monoclinic zirconia, Ge_{Zr}-V_{O} pair, charge +1, spin 1/2, on the O site with 3 Zr at a mean 2.09 Å, about C1 symmetry, nucleus: O with 3 Zr at 2.10 to 2.20 Å, 2.45 Å from the atom with the most spin
functional: DD-PBE0 on HSE06 geometries
remark: this charge is never the stable one
isotropic ¹⁷O hyperfine coupling a: -22.7 MHz
axial ¹⁷O hyperfine coupling b (A∥ = a + 2b): -6.36 MHz
net spin on the atom (in its Voronoi cell): 0.046 electrons

monoclinic HfO2 [P21/c], C on O's site next to interstitial Li, charge 0, spin 1/2, on the O site with 4 Hf at a mean 2.20 Å, about C1 symmetry, nucleus: O with 3 Hf at 2.04 to 2.15 Å, 2.9 Å from the atom with the most spin
functional: DD-PBE0 on HSE06 geometries
isotropic ¹⁷O hyperfine coupling a: -9.34 MHz
axial ¹⁷O hyperfine coupling b (A∥ = a + 2b): -4.71 MHz
net spin on the atom (in its Voronoi cell): 0.031 electrons

alpha-alumina [R-3c], Hf_{Al}-N_{O} pair, charge +1, spin 1/2, about C1 symmetry, nucleus: O with 4 Al at 1.87 to 2.01 Å, 2.73 Å from the atom with the most spin
functional: HSE06
isotropic ¹⁷O hyperfine coupling a: -4.22 MHz
axial ¹⁷O hyperfine coupling b (A∥ = a + 2b): -3.40 MHz
quadrupole coupling eQVzz/h of ¹⁷O: 2.30 MHz
field-gradient asymmetry η: 0.44
net spin on the atom (in its Voronoi cell): 0.018 electrons
net s spin on the atom (in its PAW sphere): 0.001 electrons